Computed values

Hg4LaZn (Pmma) was studied in HSE12s, where its calculated E_gap equals 0.00 eV.

Within PBEsol, Mo2Ta2ZrC5 (C2/m) (under biaxial strain of +3% in the (100) plane) is found to have a calculated E_gap of 0.00 eV.